Calculated properties

Crystal & Space group & System & Functional & Remark & Result \\
\hline
Tl$_3$NbO$_4$ & Imm2 & at 4 GPa & r²SCAN & - & length of lattice vector a 6.012 Å; lattice constant b 8.141 Å; unit-cell edge length c 6.215 Å; D$_{calc}$ 8.407 g/cc; average nearest-neighbor distance 2.055 Å; smallest first-neighbour distance of thallium 2.401 Å \\
YPb & Cmcm & - & SevenNet-l3i5 (machine-learned potential) & without LO-TO splitting & top zone-centre optical mode 119 cm⁻¹ \\
HgZn2S2Se & Imm2 & - & GLLB-SC & - & electron effective mass m* 0.12 m_e \\
Hg$_2$Mn$_2$S$_3$Te & Pm & - & GGA-PBEsol & - & average DOS within approximately ±0.2 eV of the Fermi level 0.251 states/eV per atom; highest spin moment of any atom 3.527 Bohr magnetons \\
spinel zinc gallate & Fd-3m & +3% uniaxial strain along [110] & BEEF-vdW & - & atomic volume 11.0 Å³/atom \\
Mg2MoO5 & Cmcm & - & HSE & - & theoretical lowest direct bandgap 3.486 eV \\
Y$_2$AsO$_2$ & I4/mmm & - & GGA-PBEsol & - & average DOS within approximately ±0.4 eV of the Fermi level 0.188 states/eV per atom; frequency of the highest optical mode at Γ in the computed cell 633.1 cm⁻¹ \\
WNbMo$_6$ & Amm2 & - & AM05 & - & average DOS within approximately ±0.2 eV of the Fermi level 0.568 states/eV per atom \\
V3Zn6Al2Ga & C2/m & at 8 GPa & r²SCAN+D3(BJ) & - & average DOS within approximately ±0.4 eV of the Fermi level 0.304 states/eV per atom \\
MgCd$_3$STe$_3$ & Pm & - & AM05 & doubtful: it includes the strain energy of another functional's geometry & formation energy -0.53 eV atom⁻¹ \\
C5Si3 & Amm2 & - & PET-OMAD-S (machine-learned potential) & without LO-TO splitting & top zone-centre optical mode 939 cm⁻¹ \\
Sn$_4$S$_3$Te & C2/m & - & rSCAN & - & theoretical band gap 0.00 eV \\
Ag$_2$AuTlTiS$_4$ & P-42m & - & vdW-DF3-opt2 & - & atomic volume 25.2 Å³/atom \\
La$_3$SnP$_4$ & Pm-3m & - & r²SCAN & doubtful: the cell and its end members may not have kept one structure & mixing energy relative to SnP and LaP in the Fm-3m structure 106.6 meV atom⁻¹ \\
Y$_4$Sn$_3$Ge & Cm & - & GGA-PBEsol & - & average DOS within approximately ±0.4 eV of the Fermi level 0.544 states/eV per atom; frequency of the highest optical mode at Γ in the computed cell 194.5 cm⁻¹; mixing energy relative to YSn and YGe in the Cmcm structure 24.54 meV atom⁻¹ \\
NbWRuC$_3$ & Cm & - & BEEF-vdW & doubtful: it includes the strain energy of another functional's geometry & formation energy -0.01 eV atom⁻¹ \\